compound	space group	functional	compression modulus [GPa]
orthorhombic Ti3MoRu4	Pmmm, #47	DFT (PBEsol)	249
tetragonal Y2SbTe	P4/mmm, #123	DFT (PBEsol)	68
Cs3FCl2	P-3m1	SevenNet-0 (machine-learned potential)	15
monoclinic SrNb2O6	C2/m, #12	MACE-MPA-0 (machine-learned potential)	85